{"formula": "Cs2TlBi2", "sg": "C2/c", "xc": "r²SCAN+rVV10", "theoretical band gap [eV]": 0.00}
{"formula": "spinel ZnFe2O4", "sg": "Fd-3m", "xc": "r²SCAN+U", "electrons per atom (filled shells, Zn 3d)": 9.9, "band centre from the valence band top (filled shells, Zn 3d) [eV]": -4.71, "electrons per atom (filled shells, Fe 3d)": 5.6, "band centre from the valence band top (filled shells, Fe 3d) [eV]": -5.89, "electrons per atom (filled shells, O 2p)": 5.3, "band centre from the valence band top (filled shells, O 2p) [eV]": -3.10}
{"formula": "MgNiTiO(PO4)2", "sg": "#62", "xc": "r²SCAN+U", "volume [Å³/atom]": 11.6}
{"formula": "Ti2Mo3Si3 (titanium molybdenum silicide)", "sg": "#72", "xc": "DFT (r2SCAN)", "resistivity times mean free path along worst axis [×10⁻¹⁶ Ω m²]": 26.9}
{"formula": "V3Fe4Ga", "sg": "R-3m", "xc": "DFT (r2SCAN)", "electrons per atom (filled shells, V 3d)": 3.9, "band centre from the Fermi level (filled shells, V 3d) [eV]": -2.44, "electrons per atom (filled shells, Fe 3d)": 6.7, "band centre from the Fermi level (filled shells, Fe 3d) [eV]": -2.91, "electrons per atom (filled shells, Ga 4s)": 1.3, "band centre from the Fermi level (filled shells, Ga 4s) [eV]": -7.78}
{"formula": "Eu5Sn2As6", "sg": "Pbam", "xc": "r²SCAN+rVV10", "theoretical band gap with spin-orbit coupling [eV]": 0.00}
{"formula": "YGaIrO6 (yttrium gallium iridium oxide)", "sg": "#163", "xc": "DFT (r2SCAN)", "nearest neighbours (Ir–O) [Å]": 1.93, "nearest neighbours (Ga–O) [Å]": 1.97, "nearest neighbours (Y–O) [Å]": 2.29}
{"formula": "lishizhenite (ZnFe2(SO4)4·14H2O)", "xc": "r²SCAN+U+rVV10", "electrons per atom (filled shells, S 3p)": 1.2, "band centre from the valence band top (filled shells, S 3p) [eV]": -5.95, "electrons per atom (filled shells, O 2p)": 5.0, "band centre from the valence band top (filled shells, O 2p) [eV]": -3.27}
{"formula": "TiCrSi (titanium chromium silicide)", "sg": "#189", "xc": "DFT (r2SCAN)", "plasma frequency [eV]": 1.44, "rms Fermi velocity [×10⁵ m/s]": 1.99, "resistivity times mean free path [×10⁻¹⁶ Ω m²]": 56.4, "lowest plasma frequency [eV]": 1.12, "highest plasma frequency [eV]": 1.93, "resistivity times mean free path along best axis [×10⁻¹⁶ Ω m²]": 37.1}
{"formula": "KIrF6 (potassium iridium fluoride)", "sg": "#148", "xc": "DFT (r2SCAN)", "bulk modulus [GPa]": 20}
{"formula": "MnCrO4 (manganese chromium oxide)", "sg": "#63", "xc": "r²SCAN+U", "shear modulus [GPa]": 39.6, "Young's modulus [GPa]": 98.2, "Poisson ratio": 0.24, "density [g/cm³]": 3.74, "hydrostatic bulk modulus [GPa]": 57.0, "universal anisotropy index": 0.48}
{"formula": "Sc4V2Zn3C3 (scandium vanadium zinc carbide)", "sg": "#15", "xc": "DFT (r2SCAN)", "states at the Fermi level [per eV per atom]": 0.48}
{"formula": "InCrAsO6", "sg": "#102", "xc": "r²SCAN+U", "log moment slope with log volume": 1.09, "hydrostatic bulk modulus [GPa]": 222}
{"formula": "ZnMn3F8 (zinc manganese fluoride)", "sg": "#21", "xc": "r²SCAN+U", "effective density of valence states at 300 K [per cm³]": 2.2e+21, "distance to the next valence band of its spin [eV]": 0.00, "distance to the valence top of the other spin [eV]": 0.25}
{"formula": "KCeFeS3 (potassium cerium iron sulfide)", "sg": "#63", "xc": "hybrid DFT (HSE06)", "theoretical least direct gap [eV]": 1.16}
{"formula": "LaGeF", "sg": "#63", "xc": "DFT (r2SCAN)", "permittivity at 633 nm (ε1)": 11, "permittivity at 633 nm (ε2)": 12}
{"formula": "FrGaSe2 (francium gallium selenide)", "sg": "#15", "xc": "r²SCAN+rVV10", "electron mass (at 8° from the normal to the ab plane) [m_e]": 0.36, "electron mass (at 8° from a) [m_e]": 0.56, "electron mass (along b) [m_e]": 3.4}
{"formula": "CaIn2S4 (calcium indium sulfide)", "sg": "#74", "xc": "DFT (r2SCAN)", "field gradient Vzz (Ca) [×10²¹ V/m²]": -0.99, "field gradient's asymmetry (Ca)": 0.37, "quadrupole coupling size (Ca) [MHz]": 0.975, "highest NQR line (Ca) [MHz]": 0.206}
{"formula": "intermetallic Tm2Zn17", "sg": "#166", "xc": "DFT (r2SCAN)", "colour CIELAB (L*)": 82, "colour CIELAB (a*)": 1, "colour CIELAB (b*)": -6, "colour CIELAB (C*)": 6}
{"formula": "Sr2PdHfO6", "sg": "P21/c", "xc": "DFT (r2SCAN)", "hole mass (along b) [m_e]": 3.5, "hole mass (at 18° from c) [m_e]": 3.9, "hole mass (at 18° from the normal to the bc plane) [m_e]": 4.1}
{"formula": "intermetallic Mg2ZrRh4Ga", "sg": "#123", "xc": "DFT (r2SCAN)", "resistivity times mean free path along worst axis [×10⁻¹⁶ Ω m²]": 22.7}
{"formula": "RbAuScTe3 (rubidium gold scandium telluride)", "sg": "#11", "xc": "r²SCAN+rVV10", "electrons per atom (filled shells, Te 5s)": 1.8, "band centre from the Fermi level (filled shells, Te 5s) [eV]": -10.69, "electrons per atom (filled shells, Te 5p)": 4.6, "band centre from the Fermi level (filled shells, Te 5p) [eV]": -2.04}
{"formula": "Y2NbIr4Si3", "sg": "P-4m2", "xc": "DFT (r2SCAN)", "theoretical band gap [eV]": 0.00}
{"formula": "CaH2P4O12", "sg": "#14", "xc": "DFT (r2SCAN)", "theoretical least direct gap [eV]": 6.60}